First-principles data

When the reaction 1/2 S2(g) → S(surface) on S-covered Ge(100) at 9.4 S atoms/nm², starting from the clean p(2×2) buckled-dimer surface (periodic surface cell, 1.28 nm² in area) is calculated with rev-vdW-DF2//r2SCAN+rVV10 (remark: r2SCAN+rVV10 missed its lab check on metals; a rebuilt layer, which a real surface needn't reach), the average ΔE of reaction over the coverage range from zero to the present coverage is -1.56 eV and the mean reaction energy between 6.2 nm⁻² and this coverage is -1.25 eV.
When the reaction 1/2 H2(g) → H(surface) on H-adsorbed Ru(10-10) (θ = 6.5 H/nm², initially adsorbate-free surface) (periodic surface cell, 0.92 nm² in area) is calculated with RPBE//r2SCAN+rVV10 (remark: r2SCAN+rVV10 missed its lab check; its electronic state is in doubt; r2SCAN+rVV10's magnetism here may be an artefact), the average ΔE of reaction over the coverage range from zero to the present coverage is -0.44 eV and the mean reaction energy between 4.4 nm⁻² and this coverage is -0.46 eV.